[r2SCAN meta-GGA] B diffusion along the Σ11 (332)[1-10] symmetric tilt grain boundary in bcc W (remark: this method missed its lab check): ΔE_seg (reference: most stable solute site in bulk W, negative = segregation favored) = -2.97 eV